With PBEsol, we obtain for Sr2AuO2I (R-3m, No. 166) a maximum phonon frequency at Γ (simulation cell) of 590.3 cm^-1. Calculations on MoPt2Au2 (P-3m1) with PBEsol yield a density of electronic states g(E) within roughly 0.2 eV on either side of the Fermi level of 0.865 states/eV per atom.